Computed values

crystal	space group	functional	result
Tl9ThTe6 (thallium thorium telluride)	I4/m, no. 87	r2SCAN+rVV10	formation energy per atom -0.52 eV per atom
Tl2ZnPu3O12	P-1	r2SCAN+U	calculated VBM–CBM gap 1.30 eV
Ni-Pd-Cu compound Ni4PdCu4	I4/mmm, no. 139	r²SCAN	formation energy per atom 0.03 eV per atom
Ba6RhP2 (barium rhodium phosphide)	C2/m, no. 12	r2SCAN+rVV10	mean atoms-in-molecules (AIM) basin volume for Ba 48.5 Å3; mean atoms-in-molecules (AIM) basin volume for Rh 43.6 Å3; mean atoms-in-molecules (AIM) basin volume for P 43.8 Å3
Ni6CuAl3	P21/m	r²SCAN	plasma energy ħω_p 3.70 eV; rms electron group velocity at E_F 3.35 ×10⁵ m/s; ρ_0 × λ 13.0 ×10⁻¹⁶ Ω m²; minimum plasma frequency 2.92 eV; highest plasma frequency ω_p in any direction 4.42 eV; best-axis ρλ 9.14 ×10⁻¹⁶ Ω m²
C6H2CaO4S	Pbcm, no. 57	r2SCAN+rVV10	m*_h,b 0.92 m0; m_h* (∥ a) 4.5 m0
Na2SrP4O12	P4/nbm	r²SCAN	ratio of bulk modulus to shear modulus 1.59; longitudinal speed of sound 6.09 km/s; S-wave velocity V_S 3.56 km/s; average sound speed v_avg 3.95 km/s; θ_D 503 K; κ_min 1.3 W/(m K)
La2Pd4Al3Si (lanthanum palladium aluminum silicide)	P-4m2, no. 115	r²SCAN	V/N 19.4 Å³/atom